Simulation summary

Within r2SCAN+rVV10, (Ga, Ta) co-doped monoclinic ZrO2 (P21/c) with 3.12% Ga and 3.12% Ta on the cation sites (cell and ions relaxed to zero stress, single Zr30GaTaO64 SQS cell) is found to have a mean Bader charge of Ga of 2.02 e, a mean Bader charge of Zr of 2.68 e, a mean Bader charge of Ta of 3.03 e and a mean Bader charge of O of -1.34 e.
Within r2SCAN+rVV10, layered hexagonal phase of GaN containing magnesium at 25% and silicon at 25% of the cation sites, constrained to stay flat (cell and ions relaxed to zero stress, single Ga24Mg12Si12N48 SQS cell) is found to have a mean Bader charge of Ga of 1.70 e, a mean Bader charge of Mg of 1.71 e, a mean Bader charge of Si of 3.11 e and a mean Bader charge of N of -2.06 e.
layered hexagonal (held flat) GaN with Lu on 8.33% of the cation sites (clamped to the wurtzite phase's (0001) plane at -3% biaxial strain, one quasi-random Ga44Lu4N48 cell) was studied in r2SCAN+rVV10, where its mean Bader charge of Ga equals 1.64 e, its mean Bader charge of Lu equals 2.00 e and its mean Bader charge of N equals -1.67 e.
Within r2SCAN+rVV10, wurtzite GaN with Li on 4.17% of the cation sites and P on 4.17% of the cation sites (stress-free, one quasi-random Ga44Li2P2N48 cell) is found to have a mean Bader charge of Ga of 1.67 e, a mean Bader charge of Li of 0.87 e, a mean Bader charge of P of 3.46 e and a mean Bader charge of N of -1.71 e.